Computed values

Formula & Space group & System & Method & Remark & Result \\
\hline
GaNbO4 & I41md & Nb_Ga×, cell size N_atoms = 36 & B1WC & - & calculated widest gap near the Fermi level 2.055 eV; calculated gap between filled and empty levels 1.263 eV \\
CsAgBr2Cl & I4/mmm & Br_Ag× (4-fold site), 30-site supercell, all Δμ = 0 relative to the elemental phases & MS-PBEl & doubtful: it includes the strain energy of another functional's geometry & formation energy 1.7 eV \\
GdAlO3 perovskite & - & (100) facet, 5.3 Å slab & PBEsol+SOC & - & electron affinity 2.8 eV \\
La2YSb2 & P4/mbm & - & PET-OMAD-S (machine-learned potential) & - & bulk modulus 56 GPa \\
ordered YSc2.5In0.5N4 & C2/m & - & SCAN0 & - & calculated widest gap near the Fermi level 2.313 eV; calculated gap between filled and empty levels 2.313 eV \\
Nb2WRuO8 & Cmmm & (010) surface, 6.9 Å film & HSE06 hybrid DFT & doubtful: it includes the strain energy of another functional's geometry & surface energy 1.2 J/m² \\
La2AsTe & P4/mmm & (110) facet, 12.5 Å slab & vdW-DF2 & - & work function 3.2 eV \\
SrRhAs & P63/mmc & (11-20) facet, 8.3 Å slab & DFT-LDA & doubtful: it includes the strain energy of another functional's geometry & surface energy 1.1 J/m² \\
ordered Sn0.5Si3Ge1.5C2 & P1 & - & DFT (PBEsol) & - & density of states within about 0.4 eV of the Fermi level 0.175 states/eV per atom \\
Mg2TiAu3 & P4/mmm & - & TM & - & net magnetic moment 0.2 μB per atom \\
MgLa2Sn9 & P4/mmm & - & MS-PBEl & - & density of states within about 0.4 eV of the Fermi level 0.493 states/eV per atom \\
HfPdSn & P63mc & Zr_Hf, 1 in every 12 substituted & DFT (PBEsol) & - & substitution energy -0.3 eV \\
ZnS & P3m1 & Zr_Zn (site 1 of 8), 1 in every 24 substituted & DFT (PBEsol) & doubtful: the moment doesn't fit the electron count, so bands are partly filled on this k-mesh & net spin moment of the cell 1.875 μB; largest spin moment on one atom 0.834 μB \\
Nb2Sn3 & Cmce & (010) facet, 10.1 Å slab & PET-MAD-S 1.6 (machine-learned potential) & - & surface energy 1.3 J/m² \\
Ca2BiAs & P4/mmm & - & r2SCAN+SOC & - & formation energy -1.0 eV per atom \\
Nb4CoRu3Al2 & C2 & - & PET-OMat-S (machine-learned potential) & - & bulk modulus 188 GPa \\